Computed values

formula	space group	system	method	remark	result
(2×1) Si0.5Ge0.5(100) with one chlorine atom chemisorbed on each atom of the surface dimers	-	etch step (*Si)2SiCl2 + Cl2(g) → (*Si)SiCl3 + *SiCl (Cl2 breaking the Si-Si back bond; once the site has reacted with 1 Cl2), silicon atom with starting bonds of 2.04 and 2.06 Å to chlorine and 2.33 and 2.33 Å to silicon, losing the 2.33 Å bond, 1.22 nm² simulation cell	HSE06-D3(BJ)//r2SCAN+rVV10 with a ωB97M-V cluster correction	r2SCAN+rVV10 missed its lab check on barriers; a higher saddle may lie on the way; a lower path may exist; includes the strain of a crowded layer; one random arrangement of the alloy	activation barrier (from the adsorbed state) 1.50 eV; transition-state energy (relative to the separated reactants) 1.31 eV; reverse barrier 4.09 eV; overall barrier (largest rise from any state to a later one) 1.50 eV
interstitial Rh in amorphous Si4O5N2	-	charge +2, Fermi level at the gap centre, ⟨lowest-energy site⟩ averaged over the simulation cells	r2SCAN	not checked against measurements; a learned potential made the glass	solution energy (against bulk Rh) 5.17 eV; solution energy (against a free Rh atom) -0.23 eV
m-ZrO2	-	pair made of a Si-for-Zr substitution and interstitial O, charge -2, at a 3-fold site of O, C1 symmetry, atom: the defect's O, with 3 Zr and 2 O as neighbours	r2SCAN	-	single-atom (Einstein) wavenumber (stiffest axis, with all other atoms held) 573 cm-1; single-atom (Einstein) wavenumber (middle axis, with all other atoms held) 497 cm-1; single-atom (Einstein) wavenumber (softest axis, with all other atoms held) 334 cm-1
WSi2	-	(5 4 -3) face, C11b-type, unreconstructed (110)-vicinal surface	RPBE on rescaled PBEsol geometries	not checked against measurements	surface energy 2.23 J/m²
(0001) surface of β-Si3N4 terminated by OH (6.0 nm⁻²) and NH (6.0 nm⁻²)	-	etch step (*N)SiF3 + HF(g) + H2O(g) → *NH + H2O(g) + SiF4(g) (HF breaking the last Si-N back bond, with H2O as the proton's relay; once the site has reacted with 2 HF), simulation cell of 1.50 nm²	HSE06-D3(BJ)//r2SCAN+rVV10 with a ωB97M-V cluster correction	r2SCAN+rVV10 missed its lab check on barriers; the adsorbed state has already changed a bond; the reference surface relaxed to a lower form; the surface is metastable, as it has a lower form	activation barrier (from the adsorbed state) 1.59 eV
tetragonal (P42/nmc) Hf0.5Zr0.5O2 co-doped with 3.12 at.% Ge and 3.12 at.% Ce (cation basis)	-	stress-free, Hf15Zr15GeCeO64 SQS supercell, one configuration	r2SCAN+rVV10	-	mean Bader charge of Ge 2.49 e; mean Bader charge of Hf 2.74 e; mean Bader charge of Zr 2.70 e; mean Bader charge of Ce 2.42 e; mean Bader charge of O -1.35 e
Al2Au	No. 225	freestanding 1.06-nm-thick (110)-oriented thin film, at 300 K, for charge transport in the [1-10] direction in a slab of 5 atomic planes	r2SCAN	not checked against measurements	ballistic conductance per width (Fermi level shifted by -0.2 eV) 10.1 G₀/nm; ballistic conductance per width (Fermi level shifted by -0.1 eV) 9.94 G₀/nm; ballistic conductance per width (Fermi level shifted by +0.1 eV) 8.45 G₀/nm; ballistic conductance per width (Fermi level shifted by +0.2 eV) 8.11 G₀/nm
single Bi atom adsorbed at a close-packed step of W(110)	-	-	transition-state theory on RPBE with r2SCAN+rVV10's prefactor	the same calculation in r2SCAN+rVV10 missed its lab check on barriers	rate per path of hopping along the step's foot (25 °C) 310000 s⁻¹; rate per path of hopping along the step's foot (100 °C) 6.6e+06 s⁻¹; rate per path of hopping along the step's foot (250 °C) 2.1e+08 s⁻¹; rate per path of hopping along the step's foot (400 °C) 1.5e+09 s⁻¹
reaction AlH(CH3)2* → AlH(CH3)* + CH3* on Al-terminated γ-TiAl(110) precovered with 3.7 CH3CH(CH3)O per nm²	-	in-plane cell area 1.37 nm²	harmonic transition-state theory on r2SCAN+rVV10//rev-vdW-DF2	the same calculation in rev-vdW-DF2 missed its lab check on clean surfaces' barriers; an adsorbed state may be short-lived; the layer rearranges into a higher form than its reference, and a lower one may exist; the search may have missed a lower arrangement of the layer; the barrier may be far too high, as the top wasn't joined to the reactant; no saddle, as the path falls straight to the products; the slab's lower magnetic state isn't used; further bonds break past the saddle	log10 of the forward rate constant in s⁻¹ (200 °C) 4.2; log10 of the forward rate constant in s⁻¹ (300 °C) 5.6; log10 of the forward rate constant in s⁻¹ (400 °C) 6.6
α-quartz SiO2(10-10) surface with 7.6 vicinal Si-OH groups per nm²	-	etch step (*O)3Si(OH) + HF(g) + NH3(g) → (*O)3SiF + H2O(g) + NH3(g) (HF replacing OH, with NH3 as the proton's relay), simulation cell of 1.31 nm²	HSE06-D3(BJ)//r2SCAN+rVV10 with a CCSD(T) cluster correction	r2SCAN+rVV10 missed its lab check on barriers; a higher saddle may lie on the way; the saddle covers only a later part of the step; the saddle covers only part of the step	reverse barrier (from the adsorbed products) 0.82 eV
non-crystalline Ga-Zn oxide of metal composition Ga:Zn = 1:2	-	O atom (neighbours Zn at 1.97 Å (which has 4 O), Zn at 1.97 Å (4 O), Zn at 1.98 Å (4 O), Zn at 2.25 Å (4 O); 2.31 Å from the defect) at an O vacancy (charge 0; the missing O was bonded to 4 Zn; nearest metals Zn at 1.7 Å, Zn at 1.8 Å, Zn at 2.0 Å, Zn at 3.1 Å and Zn at 3.3 Å)	LAK with a full core hole on r2SCAN geometries	such values missed their lab check; a learned potential made the glass	shift of the onset of the O K-edge absorption (relative to the same atom without the defect) -0.12 eV; shift of the centroid of the O K-edge absorption (relative to the same atom without the defect) -0.13 eV
Al3GaP4	No. 215	K-for-Al substitution, alloy with ordered site occupancies	HSE06	-	lowest stable charge -2 e
first transition state of Zn-Te bond breaking in the aqueous etching of ZnTe by HBr (modeled with the Zn(OH)(H2O)2-TeH cluster)	-	3 further explicit waters, etchant at 1 mol/L, its parts already together, a path on which the metal first binds the new group; at this point: Zn-Br forms	ωB97M-V/SMD//B3LYP-D4	-	Zn-Te Wiberg bond order (bond to the leaving group) 0.47; intrinsic atomic orbital charge on the central Zn 1.41 e; intrinsic atomic orbital charge on the leaving Te -0.65 e; Zn-Br Wiberg bond order (forming bond) 0.05
reaction Ti(N(CH3)2)2Cl2* → Ti(N(CH3)2)2Cl* + Cl* on Si-terminated C54-TiSi2(111) precovered with 8.8 Si per nm²	-	in-plane cell area 1.36 nm²	harmonic transition-state theory on r2SCAN+rVV10//rev-vdW-DF2	the same calculation in rev-vdW-DF2 missed its lab check on clean surfaces' barriers; DFT didn't follow the whole path; may be too fast, as any rise to the separated fragments isn't counted	log10 of the forward rate constant in s⁻¹ (200 °C) 6.4; log10 of the forward rate constant in s⁻¹ (300 °C) 7.7; log10 of the forward rate constant in s⁻¹ (400 °C) 8.7; log10 of the reaction probability per collision from the gas (300 °C) -3.4
O vacancy with added Se near the amorphous Al2O3/amorphous InGaZnO4 interface	-	distance from interface 1 into the amorphous InGaZnO4: 0.2 Å	HSE06	one site in one model; a lower structure may be missing; the passivant doesn't stay bonded at the defect; includes a wider rearrangement of the stack; its depth differs with its charge; not checked against measurements	passivation reaction energy (negative if exothermic) exchanging atoms with trigonal Se (Fermi level at mid-gap of amorphous InGaZnO4) -0.87 eV; passivation reaction energy (negative if exothermic) from H2Se, releasing H2 (Fermi level at mid-gap of amorphous InGaZnO4) -0.88 eV
wurtzite GaN	No. 186	Sb-for-Ga substitution, charge state +1, 1 unpaired electron	r2SCAN	-	distance from Sb to N (the 3 nearest N) 2.09 Å; stretching force constant between Sb and N (the 3 nearest N) 10.7 eV/Å²; distance from Sb to N (the 4th nearest N) 2.12 Å; stretching force constant between Sb and N (the 4th nearest N) 7.7 eV/Å²
SiO2-covered Si3N4	-	N atom (bonded to 1 B at 1.49 Å and 2 Si at 1.77 Å; bonded to the added B; 5.2 Å into the amorphous Si3N4 from the interface) at a Si dangling bond (backed by three N) with B in place of the Si (charge -2; 6.6 Å into the amorphous Si3N4 from the interface) in a stack	PBEsol ΔSCF on HSE06 geometries	atoms' shifts narrowly missed their lab check; one small model of the interface; its carriers may lie in a trap of the stack's own	core-level N 1s binding-energy shift (relative to the mean line inside the amorphous Si3N4 without the defect) -0.82 eV; initial-state part of the N 1s shift (relative to the mean line inside the amorphous Si3N4 without the defect) -0.80 eV; final-state (screening) part of the N 1s shift (relative to the mean line inside the amorphous Si3N4 without the defect) -0.02 eV
loss of adsorbed cyclo[CCH2CH2CHCHCH2CH2CH] from adsorbed Ir(cyclo[CCH2CH2CHCHCH2CH2CH])(MeCp), leaving adsorbed Ir(MeCp), on Ir(100)	-	-	rev-vdW-DF2	this method missed its lab check; an adsorbate's ring lies on the surface, and has nearly left its metal; a much lower path may exist; no saddle, and the path may rise further	energy of the proposed path's top above the adsorbed reactant 1.09 eV
clean (110) surface of copper	-	N atom (in C2H6N; bonded to 2 C, and to 2 Cu of the surface) of the adsorbed product of the step SiMe3(NMe2) → SiMe3* + NMe2*, 0.93 nm⁻² coverage	r2SCAN+rVV10	the product may have lower forms	bond length N-C 1.46 Å; shortest bond length N-Cu (to the surface) 1.97 Å; longest bond length N-Cu (to the surface) 1.98 Å; height above the adsorbate-free surface's top heavy atom 1.6 Å
bare monoclinic HfO2(-111)	-	reaction MgCp2 → Mg(C5H5)* + C5H5* (dissociative adsorption), in-plane supercell area of 1.31 nm²	rev-vdW-DF2//r2SCAN+rVV10	not checked against measurements	adsorption energy before reaction (negative if bound) -0.90 eV; reaction energy (from the separated reactants to the product) -1.81 eV; reaction energy (from the separated reactants to the product, at the best site found) -2.01 eV
wurtzite ZnO(10-10) bearing 11.9 F per nm² after fluorination	-	reacted acetylacetone (enol) (split into C5H7O2 (on Zn) and H (on O)), 0.75 nm⁻² coverage	r2SCAN on r2SCAN+rVV10 geometries	the surface is metastable, as it has a lower form; other products may be lower	shift of the vacuum level by the adsorbate (relative to the adsorbate-free surface) -1.03 eV
the aqueous equilibrium [Ge(OH)4] + C9H7NO ⇌ [Ge(C9H6NO)(OH)3] + H2O	-	ligand, in any protonation state: 8-hydroxyquinolinate	ωB97M-V/SMD//B3LYP-D4 with no outer waters	not checked against measurements, and ωB97M-V/SMD's mean absolute error on binding constants is 9.3 log units	log10 of the equilibrium constant at 25 °C 1.4; standard Gibbs energy of reaction at 25 °C -8.1 kJ/mol
perovskite BaZrO3:Zn,La (1 Zn_Zr + 2 La_Ba per 8 f.u.)	-	lowest-energy configuration found, zero stress, space group P1, pseudocubic axes with a ≤ b ≤ c	PBEsol	not checked against measurements	lattice constant a 4.129 Å; lattice constant b 4.144 Å; lattice constant c 4.148 Å; volume per formula unit 70.98 Å³; mean bond angle at the anions that join octahedra 161.8 degrees; largest deviation of a cell angle from 90° 0.1 degrees
interstitial Mo in amorphous Ta3N5	-	charge +2, Fermi level at the gap centre, ⟨lowest-energy site⟩ averaged over the simulation cells	PBEsol on r2SCAN geometries	not checked against measurements; a learned potential made the glass	solution energy (against bulk Mo) -1.85 eV; solution energy (against a free Mo atom) -8.97 eV
the first transition state in the aqueous cleavage of the Zr-O bond of Zr(OH)3-OZr(OH)3 (a cluster model of ZrO2) by two HF	-	3 further explicit waters, etchant at 1 mol/L, its parts already together, a path on which the metal first binds the new group; at this point: Zr-F forms	B3LYP-D4/C-PCM	-	Zr-O distance (bond to the leaving group) 2.012 Å; magnitude of the imaginary frequency 73 cm-1; Zr-F distance (forming bond) 3.259 Å; angle between the forming bond and the bond to the leaving group 82 degrees
single Ru atom adsorbed at an A-type, square-microfaceted step of Os(0001)	-	-	transition-state theory on r2SCAN+rVV10	this method missed its lab check on barriers	rate per path of descending the step by a hop (25 °C) 0.022 s⁻¹; rate per path of descending the step by a hop (100 °C) 17 s⁻¹; rate per path of descending the step by a hop (250 °C) 32000 s⁻¹; rate per path of descending the step by a hop (400 °C) 2.1e+06 s⁻¹
carbon on the oxygen site with added hydrogen near the interface of a-HfO2 on a-InGaZnO4	-	distance from interface 2 into the amorphous InGaZnO4: 3.7 Å	r2SCAN	one site in one model; one charge is only metastable; the glass itself may hold the carrier; the passivant doesn't stay bonded at the defect; includes a wider rearrangement of the stack; its depth differs with its charge; the same calculation in HSE06 missed its lab check	transition level above valence band of amorphous InGaZnO4 (+7/+5) 1.57 eV
reaction Ni(iPr-amd)2* + H* → Ni(iPr-amd)* + HiPr-amd* on Al-terminated NiAl(100)	-	HiPr-amd: N,N'-diisopropylacetamidine, iPr-amd: N,N'-diisopropylacetamidinate	RPBE//rev-vdW-DF2	an adsorbed state has a lower form, perhaps behind a barrier; the path may rise further; a lower minimum lies just before the saddle; only an estimate, as no saddle converged	activation barrier from the separately adsorbed reactants 1.19 eV
post-reactive complex for WBr5 + AlCl3 → WBr4Cl + AlBrCl2 (ligand exchange, gas phase)	-	spin multiplicity 2	ωB97X-D3(BJ)	-	entropy at 298 K and 1 bar relative to the separated reactants -175.8 J/(mol K); Br-Al distance (additional bond between the two reactants) 2.38 Å; Br-Al Mayer bond order (additional bond between the two reactants) 0.75; total Hirshfeld charge on the first reactant's atoms 0.16 e; net spin population on the first reactant's atoms 1.00
adsorbed P atom on the Rh(100) surface	-	phosphorus coverage of 1.7 nm⁻², most stable position	rev-vdW-DF2	-	vibrational frequency of P in the fixed host (lowest of three modes) 273 cm⁻¹; vibrational frequency of P in the fixed host (middle of three modes) 275 cm⁻¹; vibrational frequency of P in the fixed host (highest of three modes) 275 cm⁻¹
nitrogen interstitial near the heterointerface of an amorphous HfO2 film on amorphous In3GaZn2O8	-	0.6 Å into the amorphous In3GaZn2O8 from interface 2, bonded to 2 O at charge +3, bonded to 2 Hf + 1 In + 1 O at charge -1	HISS	one site in one model; includes a wider rearrangement of the stack; not converged with the cell's size; the same calculation in HSE06 missed its lab check	effective correlation energy U (charge +2) 0.74 eV; effective correlation energy U (charge +1) 0.28 eV; effective correlation energy U (charge 0) 0.50 eV
the gas-phase reaction NiCl2(OMe2) → NiCl2 + Me2O	-	-	a collision-limit estimate on CCSD(T)//PBE0-D3(BJ)	not checked against measurements; the program warned about an electronic state	log10 of an upper bound on the high-pressure rate constant in s⁻¹ (200 °C) 6.1; log10 of an upper bound on the high-pressure rate constant in s⁻¹ (300 °C) 7.9; log10 of an upper bound on the high-pressure rate constant in s⁻¹ (400 °C) 9.2